First-principles data

Within r²SCAN, an In atom (bonded to 5 O; 3.72 Å from the defect) at interstitial H (charge -1; as H on metal; nearest metals Ga at 1.7 Å, Zn at 1.8 Å, Ga at 2.9 Å, Zn at 2.9 Å and Ga at 3.2 Å) in glassy InGaZnO4 (remark: such values missed their lab check, which had only other elements; a learned potential made the glass; usually not the lowest form at this charge) is found to have a quadrupole coupling C_Q of ¹¹⁵In of 195 MHz and a field-gradient asymmetry η of 0.55.